Compound & Symmetry & Case & Method & Band gap in RPBE [eV] \\
\hline
CdCN$_2$ & #166 & compare: mixture & RPBE & 2.30 \\